DFT results

compound  space group  case  functional  result  experiment
GeMn3  P6_3/mmc  pressurized to 4 GPa  PBEsol  net spin moment 1.07 μB per atom  GeMn3 (D0_22, I4/mmm) at ambient pressure: saturation moment per atom 0.23 μB (298 K, composition Mn3.4Ge)
ScMgAg2Au3  C2  -  r²SCAN  Debye temperature ΘD from the average sound velocity 193.9 K  -